Simulation summary

Q: What does dielectric-dependent PBE0 give for the GaN/amorphous Zr0.7Y0.3O1.85 interface (remark: a learned potential made the glass)?
A: The calculated Eg,ins is 5.777 eV.

Q: What does dielectric-dependent PBE0 give for the GaN/amorphous CaSiO3 interface (remark: a learned potential made the glass)?
A: The calculated Eg,ins is 7.343 eV.

Task: estimate the dielectric-dependent PBE0 result for the GaN/amorphous Ta0.7Si0.3O2.35 interface (remark: a learned potential made the glass).
Answer: calculated Eg,ins 6.186 eV

Q: What does dielectric-dependent PBE0 give for the GaN/amorphous Al0.7Zr0.3ON0.43 interface (remark: a learned potential made the glass)?
A: The calculated Eg,ins is 4.998 eV.

Q: What does dielectric-dependent PBE0 give for the InGaP2/amorphous Ti0.8Y0.2O1.9 interface (remark: a learned potential made the glass; this method failed its lab check)?
A: The calculated Eg,ins is 4.924 eV.

Q: What does dielectric-dependent PBE0 give for the 1L WSe2/amorphous Si0.7Hf0.3O2 interface (remark: a learned potential made the glass; this method failed its lab check)?
A: The calculated Eg,ins is 8.446 eV.

Task: estimate the dielectric-dependent PBE0 result for the SiGe/amorphous Mg0.7Hf0.3O1.3 interface (remark: a learned potential made the glass; this method failed its lab check).
Answer: calculated Eg,ins 5.998 eV

Task: estimate the dielectric-dependent PBE0 result for the 4H-SiC/amorphous La0.9Si0.1O1.55 interface (remark: a learned potential made the glass).
Answer: calculated Eg,ins 5.438 eV

Task: estimate the dielectric-dependent PBE0 result for amorphous Ti0.7Al0.3O1.85 on Si (remark: a learned potential made the glass; this method failed its lab check).
Answer: calculated Eg,ins 5.291 eV

Q: What does dielectric-dependent PBE0 give for the Si/amorphous P0.6Si0.4O1.67N0.42 interface (remark: a learned potential made the glass; this method failed its lab check)?
A: The calculated Eg,ins is 8.110 eV.

Task: estimate the dielectric-dependent PBE0 result for the GaN/amorphous Ga0.8Sr0.2O1.4 interface (remark: a learned potential made the glass).
Answer: calculated Eg,ins 5.156 eV

Task: estimate the dielectric-dependent PBE0 result for the GaN/amorphous Al0.8Si0.2O0.36N0.83 interface (remark: a learned potential made the glass).
Answer: calculated Eg,ins 4.561 eV